1. AuAg₄ (I4/mmm), (110) face, 4.1 Å film: HSE06 work function φ 4.49 eV
2. L21 ThAu₂In, (110) face, 10.0 Å film: PBEsol work function φ 4.02 eV
3. Cr4N (Fdd2), (010) surface, 9.2 Å film: HSE06 work function φ 3.71 eV
4. Ti₃Fe₂Ga (P4/mmm), (110) face, 6.2 Å film: r2SCAN work function φ 4.47 eV
5. LaPd₂Sb₂ (P4/nmm), (100) face, 4.6 Å film: r2SCAN work function φ 4.33 eV
6. Mg₂CuAl, slab model of the (0001) surface, about 13 Å thick (on the ordered crystal's own axes): r2SCAN (remark: doubtful) work function φ 2.78 eV
7. FeAlGe (P4/nmm), (001) surface, 21.9 Å film: mTASK work function φ 3.41 eV
8. Ir₂PdGa₃ (P4/mmm), (110) face, 8.2 Å film: PBEsol work function φ 4.98 eV
9. CaPdIn₂ (Cmcm), (001) face, 7.7 Å film: HSE06 work function φ 3.81 eV
10. V₈Pt, slab model of the (101) surface, about 11 Å thick ({310} on the underlying cubic axes), with Cr for the outermost V: PBEsol work function φ 4.03 eV
11. Au₂Cu (I4/mmm), (001) face, 5.7 Å film: TASK work function φ 4.50 eV
12. Th₂NSbO (I4̄m2), (100) face, 12.0 Å film: SCAN+rVV10 work function φ 3.21 eV